Si: silicon with 1 C added and 3 Si removed, in charge state −2, structure c1478a / DFT (r2SCAN) / total energy change from the initial state: -2.58 eV
MoTe2: monolayer MoTe2 with 3 Mo added, structure 2cc7e6 / PBEsol / total energy change from the initial state: -0.65 eV
SiC: 4H-SiC with 2 N and 1 H added, and 3 C removed, in charge state +1, structure b4c2d2 / DFT (r2SCAN) / total energy change from the initial state: -0.62 eV
Al2O3: the α-Al2O3(0001) surface with 1 F, 1 O and 1 H added, structure a837eb / PBEsol / total energy change from the initial state: -1.32 eV